Relaxed structures from a DFT study of the aqueous cleavage of the Si-H bond of SiH2(CH3)-H (a cluster model of hydrogen-rich SiC or SiCO) by F⁻; 3 further explicit waters

They can include metastable forms and fragments. Learned potentials proposed many of the starting structures.

The reactants' complex (1 C, 1 F, 12 H, 3 O and 1 Si atoms, charge -1, singlet), relaxed in B3LYP-D4 in a continuum of water:
18
pbc="F F F"
C -1.529 -0.256 0.717
Si -2.041 0.559 -0.884
H -3.321 -0.009 -1.388
F 2.365 -0.192 0.233
O 1.291 -1.668 -1.609
O 1.379 2.161 -0.235
O 1.658 -1.082 2.56
H -1.36 -1.334 0.567
H -2.309 -0.129 1.484
H -0.596 0.192 1.092
H -1.015 0.359 -1.943
H -2.232 2.024 -0.709
H 1.7 -1.094 -0.901
H 0.587 -1.123 -1.988
H 1.758 1.252 -0.069
H 1.053 2.129 -1.146
H 0.691 -1.054 2.559
H 1.92 -0.735 1.66

The products' complex (1 C, 1 F, 12 H, 3 O and 1 Si atoms, charge -1, singlet), relaxed in B3LYP-D4 in a continuum of water:
18
pbc="F F F"
C 2.064 1.126 0.112
Si 0.793 -0.167 0.637
H -1.278 -2.972 1.394
F 2.012 -1.268 1.355
O -2.904 -0.686 -0.09
O -0.351 1.084 -2.775
O -0.634 0.763 -0.123
H 3.064 0.949 0.536
H 2.154 1.133 -0.989
H 1.732 2.135 0.408
H 0.177 -0.022 1.991
H 0.422 -1.272 -0.295
H -2.684 -1.472 0.431
H -2.066 -0.146 -0.088
H -1.846 -3.074 1.892
H 0.587 1.283 -2.903
H -0.791 1.625 0.292
H -0.449 0.982 -1.787

An intermediate (1 C, 1 F, 12 H, 3 O and 1 Si atoms, charge -1, singlet), relaxed in B3LYP-D4 in a continuum of water:
18
pbc="F F F"
C 0.057 -0.623 -1.6
Si -0.884 -1.391 -0.15
H -2.261 -0.736 -0.548
F 0.759 -2.206 0.502
O 2.184 -0.122 1.22
O -2.041 1.953 0.017
O 0.623 2.134 0.891
H 0.08 0.473 -1.485
H 1.091 -0.981 -1.7
H -0.484 -0.834 -2.538
H -1.393 -2.789 -0.278
H -0.9 -0.749 1.199
H 2.95 -0.078 0.629
H 1.165 1.313 1.005
H 1.692 -0.942 0.946
H -2.197 1.011 -0.192
H -1.109 1.983 0.334
H 0.669 2.582 1.748

An intermediate (1 C, 1 F, 12 H, 3 O and 1 Si atoms, charge -1, singlet), relaxed in B3LYP-D4 in a continuum of water:
18
pbc="F F F"
C -1.313 -0.291 -1.481
Si 0.261 -0.149 -2.434
H 1.274 1.555 0.886
F 1.37 -1.177 -1.786
O -0.963 1.491 1.908
O -0.605 -1.272 2.318
O 1.895 -0.831 1.105
H -2.068 0.379 -1.924
H -1.165 -0.003 -0.429
H -1.7 -1.322 -1.518
H 0.873 1.196 -2.366
H 0.121 -0.578 -3.845
H -0.908 2.041 2.704
H -0.032 1.55 1.491
H -0.863 -0.325 2.259
H 0.29 -1.265 1.908
H 1.667 0.157 1.014
H 1.867 -1.156 0.19

A reactant or product on its own (1 C, 1 F, 5 H and 1 Si atoms, singlet), relaxed in B3LYP-D4 in a continuum of water:
8
pbc="F F F"
C 0.98 -0.033 -0.138
Si -0.843 -0.025 0.158
F -1.51 1.221 -0.674
H 1.439 0.908 0.205
H 1.438 -0.866 0.422
H 1.204 -0.17 -1.207
H -1.194 0.21 1.578
H -1.514 -1.246 -0.344
